Simulation summary

Compound, Case, Method, Remark, "F trapping energy relative to the F interstitial 6.8 Å into 4H-SiC (positive = bound), EF = EV of 4H-SiC [eV]", "Binding energy (positive if bound) relative to interstitial F 6.8 Å into the 4H-SiC, Fermi level at mid-gap of 4H-SiC [eV]", "Binding energy of F (positive for bound) referenced to the F interstitial 6.8 Å deep in 4H-SiC, EF at the conduction-band minimum of 4H-SiC [eV]"
Si dangling bond (backed by two C and one N) with an added F near the nitrided SiO2/4H-SiC(11-20) interface, "depth 0.7 Å in 4H-SiC, interface 2", DFT (r2SCAN), "one site in one model; the site was built around H, so may be tight; a lower structure may be missing; not checked against measurements", 6.02, 6.73, 5.20